Simulation summary

According to AM05, NbZrN2 (space group C2/m) has a computed E_gap of 0.0 eV.
According to r2SCAN meta-GGA, PdAgZnCd (space group F-43m) has a bulk modulus B_0 of 118 GPa.
At the HSE06 hybrid DFT level, PbSb2O6-type NiSb2O6 shows a net magnetic moment μ of 0.2 Bohr magnetons per atom.
At the r2SCAN meta-GGA level, Nb2VAu2 (space group I4/mmm) shows a unit-cell edge length a of 3.309 Å, a unit-cell parameter c of 15.33 Å, a crystallographic density D_x of 12.48 g/cm^3 and a mean nearest-neighbour (NN) spacing of 2.779 Å.
According to HSE06 hybrid DFT, CaO (space group P63/mmc) has a computed smallest direct gap of 5.133 eV and a 50th-percentile optical transition energy of 10.39 eV. Experimentally, CaO (phase not stated) has a smallest direct gap of 6.88 eV (2 K, at X).
According to PET-OMat-S+D3(BJ) (machine-learned potential), LiH3O2 (space group C2/m) (biaxially strained by -1.5% in the (001) plane) has a total energy per atom referenced to zero strain of 0.561 meV atom⁻¹ and a mean in-plane stress (negative in compression) of -0.818 GPa.
According to PET-OMat-S+D3(BJ) (machine-learned potential), Li6AsBi (space group P-6m2) has an average volume per atom of 17 Å3/atom.
According to HSE06 hybrid DFT, Sc4CoCu3 (space group P4/mmm) (remark: doubtful) has a highest spin magnetic moment among all atomic sites of 1.568 μ_B.
At the WC level, MnPtPdSn (space group F-43m) (under an applied pressure of 4 GPa) shows a density of states within about 0.2 eV of the Fermi energy of 0.478 states/eV per atom, an average v_F of 6.243 10⁵ m/s, a DOS spin polarization near E_F of -21.09 % and a highest spin magnetic moment among all atomic sites of 3.658 μ_B.
According to BEEF-vdW, Bi2CN2O2 (space group P-3m1) (biaxially strained by +2.4% in the (10-10) plane) has a total energy per atom referenced to zero strain of 7.434 meV atom⁻¹ and a mean in-plane stress (negative in compression) of 3.123 GPa.
According to PET-OMat-S (machine-learned potential), SnGe14Si (space group P3m1) has an elastic modulus C44 of 34.66 GPa, a polycrystalline Poisson's ratio ν (Hill average) of 0.206, an empirical-model Hv of 5.976 GPa, a longitudinal sound speed in the polycrystalline material of 4.653 km/s, an isotropic aggregate V_S of 2.830 km/s and a Debye temperature from elastic wave velocities of 320.7 K.
According to SCAN+rVV10, double perovskite Ba2YSbO6 has an average volume per atom of 15 Å3/atom.
At the rigid-ion Morse (force field) level, CaZn2O3 (space group Immm) (at 15 GPa) shows an average volume per atom of 10 Å3/atom.
According to HSE06 hybrid DFT, Mo16AgAu (space group C2/m) (-0.8% uniaxial strain along [100]) has a density of states within about 0.4 eV of the Fermi energy of 0.661 states/eV per atom.
According to r2SCAN meta-GGA, TaMoIr2Co4 (space group Amm2) has a bulk modulus B_0 of 261 GPa.
At the DFT (PBEsol) level, Sn3Sc2Se6 (space group P-31m) (remark: doubtful: the gap is so narrow that the bands may be inverted) shows a directionally averaged hole effective mass (harmonic mean) of 3.437 m_e.
According to r2SCAN meta-GGA, CrMg6 (space group Fm-3m) (remark: not the ground state) has an average volume per atom of 23 Å3/atom.
At the DFT (PBEsol) level, Mg2AgH5 (space group Cmcm) shows an E_f of 0.0 eV atom⁻¹.
At the DFT (PBEsol) level, TaMoO5 (space group Pmma) shows a lowest ω_opt(Γ) (< 0 if imaginary) of -149.0 1/cm.
According to DFT (PBEsol), Pb2IrO4 (space group I4/mmm) has an E_f of -0.8 eV atom⁻¹.
At the r2SCAN meta-GGA level, SbGa4PAs4 (space group R3m) shows an E_f of -0.2 eV atom⁻¹.
At the PET-OMat-S (machine-learned potential) level, Nb2PtAg3 (space group Pmm2) shows a Voigt–Reuss–Hill shear modulus of 58.51 GPa, a VRH Young's modulus of 155.5 GPa, a polycrystalline Poisson's ratio ν (Hill average) of 0.329, a longitudinal sound speed in the polycrystalline material of 4.489 km/s, an isotropic aggregate V_S of 2.266 km/s and a Debye temperature from elastic wave velocities of 293.5 K.
According to DFT (PBEsol), MnW5 (space group Cmmm) (↑↓↑↓ spin stacking of (110) planes) has a density of states within about 0.4 eV of the Fermi energy of 0.783 states/eV per atom and a highest spin magnetic moment among all atomic sites of 1.123 μ_B.
According to rVV10, C16H14IN3O2 (space group P1) (remark: doubtful: the cell isn't fully relaxed) has a CBM effective mass of 6.50 m_e.
At the rVV10 level, HfZrPtS6 (space group Cm) shows a lowest ω_opt(Γ) (< 0 if imaginary) of 50.32 1/cm.
At the PET-OMAD-S (machine-learned potential) level, TiPt3Cu2 (space group Cmmm) shows a Voigt–Reuss–Hill shear modulus of 86.85 GPa, a VRH Young's modulus of 228.6 GPa, a polycrystalline Poisson's ratio ν (Hill average) of 0.316, a longitudinal sound speed in the polycrystalline material of 4.591 km/s, an isotropic aggregate V_S of 2.381 km/s and a Debye temperature from elastic wave velocities of 331.3 K.
At the PBEsol+D3(BJ) level, LaSO (space group Cmce) (-3.6% biaxial (010) strain at constant perpendicular cell length) (remark: doubtful) shows a directionally averaged hole effective mass (harmonic mean) of 0.993 m_e.
According to optPBE-vdW, Zn2Ni12CuAg (space group Cmmm) (-2.25% biaxial strain in the (001) plane) has a net magnetic moment μ of 0.3 Bohr magnetons per atom.
According to HLE17, In2GaSe2S (space group P3m1) (under an applied pressure of 1.5 GPa) has a CBM effective mass of 0.17 m_e.
According to PBEsol+DMFT, Cu2CrI6 (space group R3) has a largest persistent d-electron local moment in the paramagnet of 3.506 μ_B and a largest equal-time local magnetic moment of any d shell of 3.696 μ_B.
At the PET-OMat-S (machine-learned potential) level, MnFe8Co3Pd4 (space group P4mm) shows a lowest ω_opt(Γ) (< 0 if imaginary) of 39.04 1/cm.
At the DFT (PBEsol) level, TiWO5 (space group Amm2) (biaxially strained by -2% in the (010) plane) shows a density of states within about 0.2 eV of the Fermi energy of 0.098 states/eV per atom, a total energy per atom referenced to zero strain of 16.45 meV atom⁻¹ and a mean in-plane stress (negative in compression) of -10.07 GPa.